First-principles data

Q: What does ωB97M-V//ωB97X-D3(BJ) give for the gas-phase protolysis TaH3Cp2 + HBr → TaH2Cp2Br + H2?
A: The κ_Eck at 100 °C for the highest-lying TS is 1.2, the κ_Eck at 200 °C for the highest-lying TS is 1.1, the κ_Eck at 300 °C for the highest-lying TS is 1.1 and the κ_Eck at 400 °C for the highest-lying TS is 1.1.

Task: estimate the ωB97M-V//ωB97X-D3(BJ) result for the homogeneous gas-phase protolytic reaction between SiHCl2I and HI producing SiHClI2 and HCl.
Answer: κ_Eck at 100 °C for the highest-lying TS 1.1, κ_Eck at 200 °C for the highest-lying TS 1, κ_Eck at 300 °C for the highest-lying TS 1 and κ_Eck at 400 °C for the highest-lying TS 1

Q: What does ωB97M-V//ωB97X-D3(BJ) give for the gas-phase oxidative addition IrH(CO)3 + CH4 → IrH2(CH3)(CO)3?
A: The κ_Eck at 100 °C for the highest-lying TS is 1.9, the κ_Eck at 200 °C for the highest-lying TS is 1.5, the κ_Eck at 300 °C for the highest-lying TS is 1.3 and the κ_Eck at 400 °C for the highest-lying TS is 1.2.

Task: estimate the ωB97M-V//ωB97X-D3(BJ) result for SiH2I2 + Al(C2H5)3 → SiH2ICH2CH3 + Al(C2H5)2I (gas-phase ligand exchange).
Answer: κ_Eck at 100 °C for the highest-lying TS 1, κ_Eck at 200 °C for the highest-lying TS 1, κ_Eck at 300 °C for the highest-lying TS 1 and κ_Eck at 400 °C for the highest-lying TS 1

Task: estimate the ωB97M-V//ωB97X-D3(BJ) result for the gas-phase ligand exchange SiHCl(CH3)2 + Al(CH3)3 → SiH(CH3)3 + Al(CH3)2Cl.
Answer: κ_Eck at 100 °C for the highest-lying TS 1.1, κ_Eck at 200 °C for the highest-lying TS 1, κ_Eck at 300 °C for the highest-lying TS 1 and κ_Eck at 400 °C for the highest-lying TS 1

Q: What does ωB97M-V//ωB97X-D3(BJ) give for InH2Cl + SiH4 → InH3 + SiH3Cl (gas-phase ligand exchange)?
A: The κ_Eck at 100 °C for the highest-lying TS is 1.1, the κ_Eck at 200 °C for the highest-lying TS is 1, the κ_Eck at 300 °C for the highest-lying TS is 1 and the κ_Eck at 400 °C for the highest-lying TS is 1.

Task: estimate the ωB97M-V//ωB97X-D3(BJ) result for the gas-phase abstraction Rh(MeCp)(chd) + Cl → Rh(cyclo[C(CH2)CHCHCHCH])(chd) + HCl (chd: 1,3-cyclohexadiene).
Answer: κ_Eck at 100 °C for the highest-lying TS 1, κ_Eck at 200 °C for the highest-lying TS 1, κ_Eck at 300 °C for the highest-lying TS 1 and κ_Eck at 400 °C for the highest-lying TS 1

Q: What does ωB97M-V//ωB97X-D3(BJ) give for the bimolecular oxidative-addition reaction between RuCl2(CO)2(g) and CH3CH2I(g) producing Ru(C2H5)Cl2I(CO)2(g)?
A: The κ_Eck at 100 °C for the highest-lying TS is 1, the κ_Eck at 200 °C for the highest-lying TS is 1, the κ_Eck at 300 °C for the highest-lying TS is 1 and the κ_Eck at 400 °C for the highest-lying TS is 1.

Q: What does ωB97M-V//ωB97X-D3(BJ) give for the gas-phase silylation YCp3 + SiH4 → Y(SiH3)Cp2 + CpH?
A: The κ_Eck at 100 °C for the highest-lying TS is 1, the κ_Eck at 200 °C for the highest-lying TS is 1, the κ_Eck at 300 °C for the highest-lying TS is 1 and the κ_Eck at 400 °C for the highest-lying TS is 1.

Q: What does ωB97M-V//ωB97X-D3(BJ) give for the protolysis reaction Rh(CH2CHCH2)(CO)2(g) + CH3C(O)OH(g) → Rh(CH3C(O)O)(CO)2(g) + CH3CHCH2(g)?
A: The κ_Eck at 100 °C for the highest-lying TS is 6, the κ_Eck at 200 °C for the highest-lying TS is 2.8, the κ_Eck at 300 °C for the highest-lying TS is 2 and the κ_Eck at 400 °C for the highest-lying TS is 1.6.

Task: estimate the ωB97M-V//ωB97X-D3(BJ) result for the gas-phase ligand exchange MoO2Cl2 + BBr3 → MoO2BrCl + BBr2Cl.
Answer: κ_Eck at 100 °C for the highest-lying TS 1, κ_Eck at 200 °C for the highest-lying TS 1, κ_Eck at 300 °C for the highest-lying TS 1 and κ_Eck at 400 °C for the highest-lying TS 1

Task: estimate the ωB97M-V//ωB97X-D3(BJ) result for the homogeneous gas-phase protolytic reaction between SiCl3I and HI producing SiCl2I2 and HCl.
Answer: κ_Eck at 100 °C for the highest-lying TS 1.1, κ_Eck at 200 °C for the highest-lying TS 1.1, κ_Eck at 300 °C for the highest-lying TS 1 and κ_Eck at 400 °C for the highest-lying TS 1

Task: estimate the ωB97M-V//ωB97X-D3(BJ) result for the homogeneous gas-phase protolytic reaction between IrF6 and CH3SH producing Ir(CH3S)F5 and HF.
Answer: κ_Eckart at the highest TS (100 °C, quartet path) 1, κ_Eckart at the highest TS (200 °C, quartet path) 1, κ_Eckart at the highest TS (300 °C, quartet path) 1 and κ_Eckart at the highest TS (400 °C, quartet path) 1

Q: What does ωB97M-V//ωB97X-D3(BJ) give for the metathesis reaction ReCl5(g) + SiH3N(CH3)2(g) → Re(N(CH3)2)Cl4(g) + SiH3Cl(g)?
A: The κ_Eck at 100 °C for the highest-lying TS is 1, the κ_Eck at 200 °C for the highest-lying TS is 1, the κ_Eck at 300 °C for the highest-lying TS is 1 and the κ_Eck at 400 °C for the highest-lying TS is 1.

Task: estimate the ωB97M-V//ωB97X-D3(BJ) result for the gas-phase abstraction Ni(Me-amd)2 + CH3 → Ni(CH3NC(CH2)NCH3)(Me-amd) + CH4 (Me-amd: N,N'-dimethylacetamidinate).
Answer: κ_Eck at 100 °C for the highest-lying TS 9.6, κ_Eck at 200 °C for the highest-lying TS 3.7, κ_Eck at 300 °C for the highest-lying TS 2.4 and κ_Eck at 400 °C for the highest-lying TS 1.9

Q: What does ωB97M-V//ωB97X-D3(BJ) give for the gas-phase ligand exchange Ta((CH3)3CN)(N(CH3)2)3 + Al(CH3)3 → Ta((CH3)3CN)(N(CH3)2)2(CH3) + Al(N(CH3)2)(CH3)2?
A: The κ_Eck at 100 °C for the highest-lying TS is 1, the κ_Eck at 200 °C for the highest-lying TS is 1, the κ_Eck at 300 °C for the highest-lying TS is 1 and the κ_Eck at 400 °C for the highest-lying TS is 1.

Task: estimate the ωB97M-V//ωB97X-D3(BJ) result for the gas-phase protolysis Mo(CH2CHCH2)4 + N2H4 → Mo(CH2CHCH2)3(NH2NH) + CH3CHCH2.
Answer: κ_Eck at 100 °C for the highest-lying TS 3.1, κ_Eck at 200 °C for the highest-lying TS 1.9, κ_Eck at 300 °C for the highest-lying TS 1.5 and κ_Eck at 400 °C for the highest-lying TS 1.4

Task: estimate the ωB97M-V//ωB97X-D3(BJ) result for the gas-phase reaction Ru(C2H5)Cp(CO)2 + SiH3NHSiH3 → Ru(N(SiH3)2)Cp(CO)2 + C2H6 (second reactant: a molecular model of an imide bridge; surface modeled: silicon nitride).
Answer: κ_Eck at 100 °C for the highest-lying TS 1.5, κ_Eck at 200 °C for the highest-lying TS 1.3, κ_Eck at 300 °C for the highest-lying TS 1.2 and κ_Eck at 400 °C for the highest-lying TS 1.1

Task: estimate the ωB97M-V//ωB97X-D3(BJ) result for the homogeneous gas-phase protolytic reaction between Zr(CH3O)Cl3 and CH3OH producing Zr(CH3O)2Cl2 and HCl.
Answer: κ_Eck at 100 °C for the highest-lying TS 1.1, κ_Eck at 200 °C for the highest-lying TS 1, κ_Eck at 300 °C for the highest-lying TS 1 and κ_Eck at 400 °C for the highest-lying TS 1

Task: estimate the ωB97M-V//ωB97X-D3(BJ) result for the gas-phase protolysis AlH(CH3)2 + H2O2 → AlH(CH3)(OOH) + CH4.
Answer: κ_Eck at 100 °C for the highest-lying TS 1, κ_Eck at 200 °C for the highest-lying TS 1, κ_Eck at 300 °C for the highest-lying TS 1 and κ_Eck at 400 °C for the highest-lying TS 1

Task: estimate the ωB97M-V//ωB97X-D3(BJ) result for the homogeneous gas-phase protolytic reaction between GeCl4 and (CH3)2NNH2 producing GeCl3NHN(CH3)2 and HCl.
Answer: κ_Eck at 100 °C for the highest-lying TS 1, κ_Eck at 200 °C for the highest-lying TS 1, κ_Eck at 300 °C for the highest-lying TS 1 and κ_Eck at 400 °C for the highest-lying TS 1

Task: estimate the ωB97M-V//ωB97X-D3(BJ) result for the gas-phase protolysis Ta(CH3)3Cl2 + CH3CH2OH → Ta(CH3CH2O)(CH3)3Cl + HCl.
Answer: κ_Eck at 100 °C for the highest-lying TS 1.4, κ_Eck at 200 °C for the highest-lying TS 1.2, κ_Eck at 300 °C for the highest-lying TS 1.2 and κ_Eck at 400 °C for the highest-lying TS 1.1

Q: What does ωB97M-V//ωB97X-D3(BJ) give for the gas-phase protolysis Pt(CH3)2(CO)2 + CH3OH → Pt(CH3O)(CH3)(CO)2 + CH4?
A: The κ_Eck at 100 °C for the highest-lying TS is 5.7, the κ_Eck at 200 °C for the highest-lying TS is 2.6, the κ_Eck at 300 °C for the highest-lying TS is 1.8 and the κ_Eck at 400 °C for the highest-lying TS is 1.5.

Q: What does ωB97M-V//ωB97X-D3(BJ) give for the homogeneous gas-phase protolytic reaction between MoCl5 and PH3 producing Mo(PH2)Cl4 and HCl?
A: The κ_Eck at 100 °C for the highest-lying TS is 1.8, the κ_Eck at 200 °C for the highest-lying TS is 1.4, the κ_Eck at 300 °C for the highest-lying TS is 1.3 and the κ_Eck at 400 °C for the highest-lying TS is 1.2.

Q: What does ωB97M-V//ωB97X-D3(BJ) give for the gas-phase protolysis PtH(MeCp)(CH3)2 + H2 → PtH2(MeCp)(CH3) + CH4?
A: The κ_Eck at 100 °C for the highest-lying TS is 1.9, the κ_Eck at 200 °C for the highest-lying TS is 1.4, the κ_Eck at 300 °C for the highest-lying TS is 1.3 and the κ_Eck at 400 °C for the highest-lying TS is 1.2.

Task: estimate the ωB97M-V//ωB97X-D3(BJ) result for the gas-phase protolysis TaBr2I3 + HI → TaBrI4 + HBr.
Answer: κ_Eck at 100 °C for the highest-lying TS 1.2, κ_Eck at 200 °C for the highest-lying TS 1.1, κ_Eck at 300 °C for the highest-lying TS 1.1 and κ_Eck at 400 °C for the highest-lying TS 1.1

Q: What does ωB97M-V//ωB97X-D3(BJ) give for MoH2Cl2 + BH3 → MoH3Cl + BH2Cl (gas-phase ligand exchange)?
A: The κ_Eck at 100 °C for the highest-lying TS is 1, the κ_Eck at 200 °C for the highest-lying TS is 1, the κ_Eck at 300 °C for the highest-lying TS is 1 and the κ_Eck at 400 °C for the highest-lying TS is 1.

Q: What does ωB97M-V//ωB97X-D3(BJ) give for the homogeneous gas-phase protolytic reaction between HfF4 and PH3 producing Hf(PH2)F3 and HF?
A: The κ_Eck at 100 °C for the highest-lying TS is 1, the κ_Eck at 200 °C for the highest-lying TS is 1, the κ_Eck at 300 °C for the highest-lying TS is 1 and the κ_Eck at 400 °C for the highest-lying TS is 1.

Task: estimate the ωB97M-V//ωB97X-D3(BJ) result for the gas-phase protolysis TaH3Cp2 + N2H4 → TaH3(NH2NH)Cp + CpH.
Answer: κ_Eck at 100 °C for the highest-lying TS 2.2, κ_Eck at 200 °C for the highest-lying TS 1.6, κ_Eck at 300 °C for the highest-lying TS 1.4 and κ_Eck at 400 °C for the highest-lying TS 1.3

Q: What does ωB97M-V//ωB97X-D3(BJ) give for the vapour-phase ligand metathesis Pt(CH3)2(1,5-C8H12) + AlI3 → Pt(CH3)I(1,5-C8H12) + Al(CH3)I2 (cod: 1,5-cyclooctadiene)?
A: The κ_Eck at 100 °C for the highest-lying TS is 1, the κ_Eck at 200 °C for the highest-lying TS is 1, the κ_Eck at 300 °C for the highest-lying TS is 1 and the κ_Eck at 400 °C for the highest-lying TS is 1.

Q: What does ωB97M-V//ωB97X-D3(BJ) give for SiHCl(CH2CH3)2 + Zn(C2H5)2 → SiH(CH2CH3)3 + Zn(C2H5)Cl (gas-phase ligand exchange)?
A: The κ_Eck at 100 °C for the highest-lying TS is 1, the κ_Eck at 200 °C for the highest-lying TS is 1, the κ_Eck at 300 °C for the highest-lying TS is 1 and the κ_Eck at 400 °C for the highest-lying TS is 1.

Task: estimate the ωB97M-V//ωB97X-D3(BJ) result for the gas-phase ligand exchange SiH(N(CH3)2)3 + Zn(C2H5)2 → SiH(CH2CH3)(N(CH3)2)2 + Zn(N(CH3)2)(C2H5).
Answer: κ_Eck at 100 °C for the highest-lying TS 1, κ_Eck at 200 °C for the highest-lying TS 1, κ_Eck at 300 °C for the highest-lying TS 1 and κ_Eck at 400 °C for the highest-lying TS 1